Calculated properties

| Crystal | Space group | Functional | Atomic volume [Å³ per atom] |
|---|---|---|---|
| ordered W$_{0.25}$Mo$_{0.75}$ | #225 | MS2 | 15.5 |
| TaPtS$_2$Se$_2$ | #8 | BEEF-vdW | 23.0 |